DFT results

[HSE06 on r2SCAN geometries] amorphous In-Ga-Zn oxide (In:Ga:Zn = 2:3:1), H atom (neighbours In at 1.79 Å (which has 4 O), In at 2.06 Å (5 O); nearest O at 2.47 and 2.64 Å) at interstitial H (charge -1; as H on metal; nearest metals In at 1.8 Å, In at 2.1 Å, Ga at 2.7 Å, Ga at 2.8 Å and In at 3.2 Å) (remark: such values missed their lab check, which had only other elements; a learned potential made the glass; the structure isn't a minimum in HSE06; usually not the lowest form at this charge; includes a lasting rearrangement of the glass): quadrupolar coupling C_Q(²H) = 0.057 MHz, quadrupole asymmetry parameter η = 0.34
[LAK on r2SCAN geometries] amorphous gallium-zinc oxide (2:1 Ga:Zn), H atom (of a hydroxyl; nearest O at 0.987 and 1.62 Å; its O has Ga at 1.85 Å (which has 4 O), Ga at 2.09 Å (5 O)) at interstitial H (charge +1; as a hydroxyl; nearest metals Ga at 2.3 Å, Ga at 2.4 Å, Ga at 2.6 Å, Zn at 2.6 Å and Zn at 3.0 Å) (remark: such values missed their lab check, which had only other elements; a learned potential made the glass): quadrupolar coupling C_Q(²H) = 0.217 MHz, quadrupole asymmetry parameter η = 0.15
[HSE06 on r2SCAN geometries] amorphous In-Ga-Zn-O (In:Ga:Zn = 3:2:1), H atom (neighbours Ga at 1.78 Å (which has 4 O), In at 1.85 Å (5 O); nearest O at 2.32 and 2.47 Å) at an O vacancy holding two H (charge 0; as two H on metals; the missing O was bonded to 2 In, 1 Ga and 1 Zn; nearest metals Zn at 1.7 Å, Ga at 2.0 Å, In at 2.8 Å, In at 2.8 Å and In at 3.2 Å) (remark: such values missed their lab check, which had only other elements; a learned potential made the glass; includes a lasting rearrangement of the glass): quadrupolar coupling C_Q(²H) = 0.072 MHz, quadrupole asymmetry parameter η = 0.12
[r²SCAN] amorphous indium-gallium oxide (3:1 In:Ga), H atom (of a hydroxyl; nearest O at 1.017 and 1.50 Å; its O has In at 2.20 Å (which has 5 O), In at 2.24 Å (6 O), In at 2.27 Å (6 O)) at an O vacancy holding two H (charge +2; as one H on metal and a hydroxyl; the missing O was bonded to 4 In; nearest metals In at 2.2 Å, In at 2.2 Å, In at 2.2 Å, In at 2.7 Å and In at 3.8 Å) (remark: such values missed their lab check, which had only other elements; a learned potential made the glass): quadrupolar coupling C_Q(²H) = 0.153 MHz, quadrupole asymmetry parameter η = 0.13
[r²SCAN] amorphous indium-gallium oxide (1:2 In:Ga), H atom (of a hydroxyl; nearest O at 0.987 and 1.59 Å; its O has Ga at 2.00 Å (which has 5 O), Ga at 2.14 Å (6 O), In at 2.32 Å (5 O)) at interstitial H (charge -1; as a hydroxyl; nearest metals Ga at 2.5 Å, Ga at 2.5 Å, Ga at 2.5 Å, Ga at 2.6 Å and In at 2.8 Å) (remark: such values missed their lab check, which had only other elements; a learned potential made the glass; metals trap two of the electrons, and in HSE06 such forms are almost never as stable as charge +1; includes a lasting rearrangement of the glass): quadrupolar coupling C_Q(²H) = 0.217 MHz, quadrupole asymmetry parameter η = 0.03
[HSE06 on r2SCAN geometries] amorphous indium-zinc oxide (1:5 In:Zn), H atom (neighbours Zn at 1.75 Å (which has 3 O), In at 2.03 Å (4 O); nearest O at 2.79 and 2.82 Å) at an O vacancy holding one H (charge +1; as H on metal; the missing O was bonded to 2 In and 2 Zn; nearest metals Zn at 2.0 Å, Zn at 2.0 Å, In at 2.2 Å, In at 2.9 Å and Zn at 3.2 Å) (remark: such values missed their lab check, which had only other elements; a learned potential made the glass): quadrupolar coupling C_Q(²H) = 0.040 MHz, quadrupole asymmetry parameter η = 0.50
[LAK on r2SCAN geometries] amorphous In-Ga-Zn-O (In:Ga:Zn = 4:1:1), H atom (neighbours In at 1.85 Å (which has 4 O), In at 2.09 Å (5 O); nearest O at 2.69 and 2.76 Å) at interstitial H (charge -1; as H on metal; nearest metals In at 1.8 Å, In at 2.1 Å, Zn at 3.0 Å, In at 3.1 Å and In at 3.4 Å) (remark: such values missed their lab check, which had only other elements; a learned potential made the glass; usually not the lowest form at this charge): quadrupolar coupling C_Q(²H) = 0.051 MHz, quadrupole asymmetry parameter η = 0.28
[LAK on r2SCAN geometries] amorphous indium-zinc oxide (1:2 In:Zn), H atom (of a hydroxyl; nearest O at 0.970 and 2.24 Å; its O has In at 2.17 Å (which has 5 O), In at 2.33 Å (6 O), In at 2.34 Å (5 O)) at interstitial H (charge +1; as a hydroxyl; nearest metals In at 2.5 Å, In at 2.5 Å, In at 2.6 Å, In at 2.7 Å and In at 3.5 Å) (remark: such values missed their lab check, which had only other elements; a learned potential made the glass; includes a lasting rearrangement of the glass): quadrupolar coupling C_Q(²H) = 0.286 MHz, quadrupole asymmetry parameter η = 0.01
[HSE06 on r2SCAN geometries] amorphous In-Ga-Zn-O (In:Ga:Zn = 4:2:3), H atom (neighbours Zn at 1.57 Å (which has 3 O), In at 2.08 Å (5 O); nearest O at 2.38 and 2.53 Å) at an O vacancy holding one H (charge -1; as H on metal; the missing O was bonded to 3 In and 1 Zn; nearest metals In at 2.0 Å, In at 2.0 Å, Zn at 2.3 Å, In at 2.7 Å and Zn at 3.2 Å) (remark: such values missed their lab check, which had only other elements; a learned potential made the glass; it may ionize in a larger cell; metals trap two of the electrons, and in HSE06 such forms are almost never as stable as charge +1): quadrupolar coupling C_Q(²H) = 0.067 MHz, quadrupole asymmetry parameter η = 0.21
[HSE06 on r2SCAN geometries] amorphous gallium-zinc oxide (1:2 Ga:Zn), H atom (neighbours Zn at 1.66 Å (which has 3 O), Zn at 1.70 Å (3 O); nearest O at 2.61 and 2.67 Å) at an O vacancy holding one H (charge -1; as H on metal; the missing O was bonded to 4 Zn; nearest metals Zn at 1.7 Å, Zn at 2.0 Å, Zn at 2.3 Å, Zn at 2.7 Å and Zn at 3.3 Å) (remark: such values missed their lab check, which had only other elements; a learned potential made the glass; it may ionize in a larger cell; metals trap two of the electrons, and in HSE06 such forms are almost never as stable as charge +1; includes a lasting rearrangement of the glass): quadrupolar coupling C_Q(²H) = 0.070 MHz, quadrupole asymmetry parameter η = 0.30
[r²SCAN] amorphous In-Ga-Zn oxide (In:Ga:Zn = 5:1:6), H atom (neighbours Zn at 1.63 Å (which has 3 O), Zn at 1.65 Å (3 O); nearest O at 2.89 and 2.91 Å) at an O vacancy holding one H (charge -1; as H on metal; the missing O was bonded to 1 In and 2 Zn; nearest metals Zn at 1.9 Å, Zn at 2.0 Å, In at 2.4 Å, In at 2.7 Å and Zn at 2.8 Å) (remark: such values missed their lab check, which had only other elements; a learned potential made the glass; metals trap two of the electrons, and in HSE06 such forms are almost never as stable as charge +1): quadrupolar coupling C_Q(²H) = 0.085 MHz, quadrupole asymmetry parameter η = 0.21
[HSE06 on r2SCAN geometries] amorphous In-Ga-Zn-O (In:Ga:Zn = 2:1:3), H atom (neighbours Ga at 1.55 Å (which has 3 O), Zn at 1.97 Å (4 O); nearest O at 2.46 and 2.68 Å) at an O vacancy with one H 2.2 Å away (charge -1; as H on metal; the missing O was bonded to 1 Ga and 2 Zn; the metals nearest to the vacant site are In at 1.6 Å, In at 1.8 Å, Ga at 2.5 Å, Zn at 2.6 Å and Zn at 3.2 Å) (remark: such values missed their lab check, which had only other elements; a learned potential made the glass; the structure isn't a minimum in HSE06; metals trap two of the electrons, and in HSE06 such forms are almost never as stable as charge +1; includes a lasting rearrangement of the glass): quadrupolar coupling C_Q(²H) = 0.091 MHz, quadrupole asymmetry parameter η = 0.11